Task: estimate the LDA on r2SCAN+rVV10 geometries result for a short-circuited TiN(111)/Al0.67Sc0.33N(0001)/TiN(111) capacitor with a wurtzite film and Ti-terminated electrodes (8 cation planes thick, ordered alloy with zigzag chains of the rarer cation, rock-salt TiN strained to fit the film, abrupt single-domain model, polarized from bottom to top, with one added N atom in the layer of cation plane 5 from the bottom, one per 55 Å², neutral cell) (remark: not checked against measurements; the electrode is strained by up to 5.6%).
Answer: E_f of the added N vs. N2 at 0 K (uncorrected) 1.83 eV